{"compound": "titanium monosilicide", "space_group": "#194", "method": "GGA-PBEsol", "mean Fermi velocity [10⁵ m/s]": 2.898}
{"compound": "silver indium disulfide", "space_group": "#156", "method": "DFT-LDA", "remark": "doubtful", "mean Fermi velocity [10⁵ m/s]": 2.352}